Calculated properties

CaMnGeO4 (No. 62) by r²SCAN+U => maximum local magnetic moment 4.28 μ_B, magnetization 0.00 T, energy change from FM to the most stable non-FM ordering -4 meV per magnetic atom
Sm6BiO12 (No. 148) by r²SCAN+rVV10 (remark: 4f moments left out) => maximum local magnetic moment 0.16 μ_B, magnetization 0.04 T, energy change from FM to the most stable non-FM ordering 15 meV per magnetic atom